crystal, space group, functional, remark, result
rhombohedral RbIO₃(112̄0) grown on cubic SiC₂N₄(100), -, r2SCAN+rVV10, -, work of separation 0.911 J/m²; shortest distance across 1.69 Å; interface dipole -2.64 eV
fcc Au(111) grown on trigonal Se(101̄0), -, r2SCAN+rVV10, -, shortest distance across 2.59 Å; interface dipole 0.843 eV
TaSe₂/1L HfSe₂ junction, -, r2SCAN+rVV10 with HSE06 band edges, "this method failed a lab check: a barrier's change between two contacts, against spectra", electron barrier 0.781 eV; hole barrier 0.355 eV
trigonal MgBr₂(0001) contacted by rhombohedral As(0001), -, r2SCAN+rVV10 with HSE06 band edges, this method failed a lab check: a barrier's change between two metals on one substrate, electron barrier 1.94 eV; hole barrier 3.52 eV
emplectite BiCuS₂(001) grown on cubic CsAu(100), -, r2SCAN+rVV10, -, work of separation 0.637 J/m²; shortest distance across 2.52 Å; interface dipole 0.171 eV
bcc Li(100) grown on MAX-phase Ti₂AlN(0001), -, r2SCAN+rVV10, -, work of separation 1.98 J/m²; shortest distance across 2.88 Å; contact potential -1.93 eV
WSi₂ deposited on InP(001), -, r2SCAN, -, interface energy 1.66 J/m²
cubic LaSb(100) grown on cubic LiBr(110), -, r2SCAN+rVV10, this method failed a lab check: work of separation, work of separation 0.383 J/m²
monoclinic InTaO₄(010)/rhombohedral Al₂O₃(011̄2) heterojunction, -, r2SCAN+rVV10 with HSE06 band edges, -, valence offset (film less substrate) -0.358 eV; conduction offset (film less substrate) -3.20 eV
orthorhombic AlO₂H(100) grown on half-Heusler DyNiSb(100), -, r2SCAN+rVV10, -, work of separation 0.886 J/m²; shortest distance across 1.89 Å; interface dipole -1.43 eV
I4/mmm La2BiO2(101) on Fm-3m GeTe(111), -, r2SCAN+rVV10 with HSE06 band edges, this method failed a lab check: a barrier's change between two metals on one substrate, electron barrier -0.124 eV; hole barrier 0.405 eV
body-centered tetragonal In(101) grown on monoclinic TiO(201̄), -, r2SCAN+rVV10, -, work of separation 1.52 J/m²; shortest distance across 2.67 Å; contact potential 1.15 eV
Sc₃SiTe₂, C2/m, r2SCAN+rVV10, -, net moment 0.0 μB per atom
hcp Er(101̄0) grown on CrB-type TaB(111), -, r2SCAN+rVV10, -, work of separation 3.47 J/m²; shortest distance across 2.64 Å; contact potential -0.848 eV
cubic BP(111)B/hexagonal Al₅C₃N(0001) heterojunction, -, r2SCAN+rVV10 with HSE06 band edges, -, valence offset (film less substrate) 1.62 eV; conduction offset (film less substrate) 1.27 eV
C2/c Bi2Se3O10(100) on R-3m Ge4As2Te7(0001), -, r2SCAN+rVV10, -, work of separation 0.175 J/m²; shortest distance across 3.27 Å; interface dipole -0.00221 eV